Calculated properties

Calculations on a Zn atom (bonded to 3 O; 2.66 Å from the defect) at an O vacancy holding one H (charge -1; as H on metal; the missing O was bonded to 1 Ga and 3 Zn; nearest metals Zn at 2.0 Å, Ga at 2.2 Å, Zn at 2.5 Å, Zn at 2.5 Å and Zn at 2.7 Å) in underdense amorphous InGaZnO4 of density 5.53 g/cm³ with r²SCAN (remark: such values missed their lab check; a learned potential made the glass; it may ionize in a larger cell; metals trap two of the electrons, and in HSE06 such forms are almost never as stable as charge +1) yield a QCC C_Q for Zn-67 of -17.5 MHz and an EFG tensor asymmetry of 0.62.